a-Al2O3 with a surface OH coverage of 7.2 per nm², HfCl4 adsorbed on a full inhibitor layer of aniline (bound by aniline + OH* → C6H6N* + H2O; 4.5 per nm²), supercell area of 1.11 nm²
functional: r²SCAN+rVV10
remark: not checked against measurements; one patch of a glass that a learned potential made; the slab has a lower form
energy change on adsorption of the intact molecule (negative if bound): -0.33 eV

a-SiO2 with a surface OH coverage of 4.1 per nm², (1-ethyl-1,4-cyclohexadiene)(ethylbenzene)ruthenium adsorbed on a full inhibitor layer of acetic acid (bound by AcOH + OH* → C2H3O2* + H2O; 3.4 per nm²), less one molecule per cell,, supercell area of 1.45 nm²
functional: r²SCAN+rVV10
remark: not checked against measurements; crowded by its periodic images; one patch of a glass that a learned potential made; the slab has a lower form
energy change on adsorption of the intact molecule (negative if bound): -0.81 eV

bare ruthenium(0001), bis(ethylcyclopentadienyl)ruthenium adsorbed on a full inhibitor layer of hexanethiol (bound by HexSH → C6H13S* + ½ H2; 5.7 per nm²), supercell area of 1.57 nm²
functional: optB88-vdW//r²SCAN+rVV10
remark: not checked against measurements
energy change on adsorption of the intact molecule (negative if bound): -0.57 eV

bare W(110), HfCl4 adsorbed on a full inhibitor layer of (dimethylamino)trimethylsilane (bound by SiMe3(NMe2) → SiC5H14N* + ½ H2; 2.0 per nm²), less one molecule per cell,, 1.48 nm² cell
functional: rev-vdW-DF2//r²SCAN+rVV10
remark: not checked against measurements
energy change on adsorption of the intact molecule (negative if bound): -3.30 eV

pristine (100) surface of TiN, bis(ethylbenzene)molybdenum adsorbed on a full inhibitor layer of butylphosphonic acid (bound by BuPO3H2 → PC4H10O3* + ½ H2; 5.6 per nm²), less one molecule per cell,, supercell area of 1.78 nm²
functional: optB88-vdW//r²SCAN+rVV10
remark: not checked against measurements; its electronic state is in doubt
energy change on adsorption of the intact molecule (negative if bound): -0.78 eV

amorphous Si3N4, surface groups: 4.3 NH2/nm² + 4.3 NH/nm², bis(2,4-dimethylpentadienyl)ruthenium adsorbed on a full inhibitor layer of acetic acid (bound by AcOH + NH2* → C2H3O2* + NH3; 4.3 per nm²), less one molecule per cell,, supercell area of 1.16 nm²
functional: rev-vdW-DF2//r²SCAN+rVV10
remark: not checked against measurements; one patch of a glass that a learned potential made; the slab has a lower form
energy change on adsorption of the intact molecule (negative if bound): -0.71 eV

bare molybdenum(110), MoO2Br2 adsorbed on a full inhibitor layer of bis(dimethylamino)dimethylsilane (bound by SiMe2(NMe2)2 → SiC6H17N2* + ½ H2; 2.0 per nm²), supercell area of 1.54 nm²
functional: r²SCAN+rVV10
remark: not checked against measurements; it binds more strongly between the inhibitors; the adsorbed precursor is ionized, so this holds only at about one per cell
energy change on adsorption of the intact molecule (negative if bound): -1.56 eV

hydroxylated m-ZrO2(-111) slab carrying 4.5 bridging OH per nm², tetrakis(dimethylamido)hafnium adsorbed on a full inhibitor layer of ethanol (bound by EtOH + OH* → C2H5O* + H2O; 4.5 per nm²), less one molecule per cell,, supercell area of 1.33 nm²
functional: HSE06-D3(BJ)//r²SCAN+rVV10
remark: not checked against measurements; includes a rearrangement of the surface
energy change on adsorption of the intact molecule (negative if bound): -1.26 eV

Cu2O(100) with 5.6 bridging OH per nm² (a model of copper's native oxide), MoO2Br2 adsorbed, 1.43 nm² cell
functional: HSE06-D3(BJ)//r²SCAN+rVV10
remark: not checked against measurements; an electron probably moves on adsorption
energy change on adsorption of the intact molecule (negative if bound): -1.38 eV

a-HfO2 with a surface OH coverage of 6.7 per nm², dimethylbis(methylcyclopentadienyl)hafnium adsorbed on a full inhibitor layer of butanethiol (bound by BuSH + OH* → C4H9S* + H2O; 3.3 per nm²), less one molecule per cell,, supercell area of 1.19 nm²
functional: r²SCAN+rVV10
remark: not checked against measurements; one patch of a glass that a learned potential made
energy change on adsorption of the intact molecule (negative if bound): -0.87 eV